According to the Bethe-Salpeter equation (on r2SCAN's bands), Ba3SrTa2O9 (P-3m1, trigonal) (gap: G0W0) has a BSE binding energy of the lowest singlet exciton of 0.864 eV, an energy of the first non-dark singlet exciton relative to the lowest singlet of 126 meV and an exciton singlet–triplet splitting of 151.1 meV.
At the the Bethe-Salpeter equation (on r2SCAN's bands) level, NbOCl3 (Imm2, orthorhombic) shows a BSE binding energy of the lowest singlet exciton of 1.615 eV, an energy of the first bright exciton relative to the lowest singlet exciton of 344 meV, a total oscillator strength per unit volume of the lowest-energy bright exciton of 0.53 per nm³, a lowest bright exciton oscillator strength for optimally polarised light of 1.6 per nm³ and an exciton singlet–triplet splitting of 427.3 meV.
At the the Bethe-Salpeter equation (on r2SCAN's bands) level, H8Si7O3F6 (P1, triclinic) shows a BSE binding energy of the lowest singlet exciton of 1.306 eV, an energy of the first bright exciton relative to the lowest singlet exciton of 0.000 meV, an energy of the first non-dark singlet exciton relative to the lowest singlet of 0.000 meV, a total oscillator strength per unit volume of the lowest-energy bright exciton of 4.70 per nm³, a lowest bright exciton oscillator strength for optimally polarised light of 14.1 per nm³ and an exciton singlet–triplet splitting of 288.9 meV.
According to the Bethe-Salpeter equation (on r2SCAN's bands), Y2CF2 (P-3m1, trigonal) has a BSE binding energy of the lowest singlet exciton of 0.274 eV, an energy of the first bright exciton relative to the lowest singlet exciton of 7 meV, a total oscillator strength per unit volume of the lowest-energy bright exciton of 2.88 per nm³, a lowest bright exciton oscillator strength for optimally polarised light of 4.3 per nm³ and an exciton singlet–triplet splitting of 55.1 meV.
According to the Bethe-Salpeter equation (on r2SCAN's bands), K3Nb3O6(BO3)2 (P31m, trigonal) has a BSE binding energy of the lowest singlet exciton of 0.432 eV, an energy of the first non-dark singlet exciton relative to the lowest singlet of 0.000 meV and an exciton singlet–triplet splitting of 12.8 meV.
At the the Bethe-Salpeter equation (on r2SCAN's bands) level, RbReO2Cl4 (P1) shows a BSE binding energy of the lowest singlet exciton of 1.941 eV, an energy of the first bright exciton relative to the lowest singlet exciton of 903 meV, a total oscillator strength per unit volume of the lowest-energy bright exciton of 0.21 per nm³, a lowest bright exciton oscillator strength for optimally polarised light of 0.6 per nm³ and an exciton singlet–triplet splitting of 84.2 meV.
According to the Bethe-Salpeter equation (on r2SCAN's bands), Sc2Br3Cl3 (P31m) has a BSE binding energy of the lowest singlet exciton of 1.343 eV, an energy of the first bright exciton relative to the lowest singlet exciton of 96 meV, a total oscillator strength per unit volume of the lowest-energy bright exciton of 1.94 per nm³ and an exciton singlet–triplet splitting of 54.3 meV.
At the the Bethe-Salpeter equation (on r2SCAN's bands) level, SrCaNCl (R3m, rhombohedral) (gap: G0W0) shows a BSE binding energy of the lowest singlet exciton of 0.552 eV, a splitting between the lowest singlet exciton and the first bright exciton of 37 meV, an energy of the first non-dark singlet exciton relative to the lowest singlet of 37 meV, a total oscillator strength per unit volume of the lowest-energy bright exciton of 0.81 per nm³, a lowest bright exciton oscillator strength for optimally polarised light of 1.2 per nm³ and an exciton singlet–triplet splitting of 41.8 meV.
At the the Bethe-Salpeter equation (on r2SCAN's bands) level, Cs2RbKCl4 (P4/mmm, tetragonal) shows a BSE binding energy of the lowest singlet exciton of 0.840 eV, an energy of the first bright exciton relative to the lowest singlet exciton of 33 meV, an energy of the first non-dark singlet exciton relative to the lowest singlet of 33 meV and an exciton singlet–triplet splitting of 152.0 meV.
According to the Bethe-Salpeter equation (on r2SCAN's bands), Na2W2O7 (Cmce, orthorhombic) (gap: G0W0) has a BSE binding energy of the lowest singlet exciton of 2.054 eV, an energy of the first bright exciton relative to the lowest singlet exciton of 318 meV, an energy of the first non-dark singlet exciton relative to the lowest singlet of 0.000 meV, a total oscillator strength per unit volume of the lowest-energy bright exciton of 0.44 per nm³, a lowest bright exciton oscillator strength for optimally polarised light of 1.3 per nm³ and an exciton singlet–triplet splitting of 352.3 meV.
At the the Bethe-Salpeter equation (on r2SCAN's bands) level, CdSeO3 (R-3, rhombohedral) shows a BSE binding energy of the lowest singlet exciton of 0.544 eV, an energy of the first bright exciton relative to the lowest singlet exciton of 0.000 meV, a total oscillator strength per unit volume of the lowest-energy bright exciton of 1.14 per nm³ and an exciton singlet–triplet splitting of 310.6 meV.
According to the Bethe-Salpeter equation (on r2SCAN's bands), KSrGeF7 (C2, monoclinic) (gap: G0W0) has a BSE binding energy of the lowest singlet exciton of 1.742 eV, an energy of the first bright exciton relative to the lowest singlet exciton of 363 meV, an energy of the first non-dark singlet exciton relative to the lowest singlet of 60 meV, a total oscillator strength per unit volume of the lowest-energy bright exciton of 0.13 per nm³, a lowest bright exciton oscillator strength for optimally polarised light of 0.4 per nm³ and an exciton singlet–triplet splitting of 278.3 meV.